At the r2SCAN+D3 level, crocoite (lead chromate) (remark: D3 may have made this false) shows a ΔEf of -1.79 eV per atom. In the lab, PbCrO4 (P21/c) shows a formation enthalpy of -225.2 kcal/mol (single crystal, 298 K).
According to DFT (PBEsol), HgCl (mercurous chloride) (I4/mmm, tetragonal) has a ΔEf of -0.57 eV per atom. Measurements on HgCl (I4/mmm) find a formation enthalpy of -265.22 kJ/mol for Hg2Cl2 (298 K).
At the SCAN level, pyrochlore yttrium dititanate shows a ΔEf of -3.69 eV per atom. Measurements on Y2Ti2O7 (Fd-3m) find a formation enthalpy of -3874 kJ/mol (298 K).
According to optB88-vdW, Heusler Ni2ZrSn has a ΔEf of -0.51 eV per atom.